Calculations on Ca2Zn3 (Immm) with PET-MAD-S 1.6 (machine-learned potential) yield a bulk modulus B of 42 GPa. With GGA-PBEsol, we obtain for the point defect Cd_Al (site 2 of 2) in D022 NbAl₃ (1 in 27) a substitution energy E_sub of 1.0 eV.